SnGeSi2O8 (Cmm2), -0.8% biaxial strain in the (100) plane by DFT (PBEsol) => cell length a 6.159 angstrom, lattice constant b 6.225 angstrom, c-axis length 5.728 angstrom, mass per unit volume 5.679 g cm⁻³, average distance from each atom to its closest neighbor 1.812 angstrom, shortest Sn nearest-neighbour distance 2.007 angstrom